Calculated properties

According to PET-OMAD-S (machine-learned potential), the (11-20) surface of SrCa2Zn2Ga2 in R-3m (9.0 Å film) has a surface energy γ of 0.81 J/m².
According to DFT-HSE06, a (101) thin film of Ga10 La2 Pd1 (thickness: approx. 13 Å, indexing: ordered cell, substitution: Ge for outermost Ga) has a theoretical E_gap of 0.00 eV.
According to DFT-r2SCAN, a (110)-oriented Al4 Co2 Cu1 surface in I4/mmm, tetragonal (film 9.8 angstroms in thickness) has a WF of 4.44 eV.
At the r2SCAN+D3(BJ)-ATM level, Te substituting for S (site 1 of 3) in a sheet of Hf2Pt2S3Se5 (1 in 9) shows an ionization potential of 5.89 eV.
According to DFT (LDA), Cu substituting for Au in Nb2AuC in R-3m (1 in 7) has a density of states within about 0.4 eV of the Fermi energy of 0.523 states/eV per atom.
At the DFT-PBEsol level, a neutral vacant yttrium site (VY) (15-fold site) in Sb3 Y5 in P63/mcm, hexagonal (32-atom supercell) shows a density of states within about 0.4 eV of the Fermi energy of 0.830 states/eV per atom.
According to DFT-HSE06, an oxygen atom occupying a nitrogen lattice site (ON) (site 1 of 3) in Hf1 N5 Ti5 in P-1, triclinic (site fraction 1/15) has a density of states within about 0.4 eV of the Fermi energy of 0.364 states/eV per atom.
At the DFT-r2SCAN level, the (100) surface of Ba4SbTe2Br in I4/mmm (10.3 Å film) shows an electron affinity χ of 2.28 eV.
According to DFT-HSE06, a neutral vacant vanadium site (Va_V) (site 4 of 7) in V15 W1 in Cmmm, orthorhombic (32-atom supercell) has a density of states within about 0.4 eV of the Fermi energy of 1.105 states/eV per atom.
At the HSEsol level, O2 Si1 in P6322, hexagonal shows a theoretical largest spacing between adjacent energy levels near the Fermi level of 7.357 eV and a theoretical energy of the lowest unoccupied state relative to the highest occupied state of 7.357 eV. As measured, O2 Si1 (phase not stated) has a band gap of 9.0 eV (indirect).
At the DFT-r2SCAN level, an arsenic atom occupying a tellurium lattice site (AsTe) in Ag1 Ga1 Se1 Te1 in I212121, orthorhombic (site fraction 1/8) shows an a-axis length of 6.036 Å, a unit cell dimension b of 6.239 Å, a c of 11.58 Å, an average bond length at the dopant site (4 nearest neighbors) of 2.485 Å and a change in cell volume per atom of -1.585 %.
At the vdW-DF-cx level, Ca1 Te3 Y2 in P-3m1, trigonal shows a density of states within about 0.4 eV of the Fermi energy of 0.402 states/eV per atom.
According to r2SCAN+D3(BJ), a phosphorus atom occupying a silicon lattice site (PSi) in Cu1 O3 Si1 in Pmma, orthorhombic (P doping level: 25%) (remark: not the ground state) has an a-axis length of 8.855 Å, a unit cell dimension b of 2.827 Å, a c of 4.540 Å, an average bond length at the dopant site (4 nearest neighbors) of 1.553 Å and a change in cell volume per atom of 1.389 %.
According to r2SCANh, Ga2Al4As3Sb3 in Pm has a theoretical largest spacing between adjacent energy levels near the Fermi level of 1.261 eV and a theoretical energy of the lowest unoccupied state relative to the highest occupied state of 1.261 eV.
At the DFT-r2SCAN level, a bismuth atom occupying a tellurium lattice site (BiTe) (site 6 of 8) in ordered Cd0.375Hg0.625Te in Cm, monoclinic (site fraction 1/16) shows a substitution energy of 1.39 eV.
According to DFT (LDA), Al1 Cu1 Mg3 Y3 Zn1 in P-6, hexagonal has a density of states within about 0.4 eV of the Fermi energy of 0.712 states/eV per atom.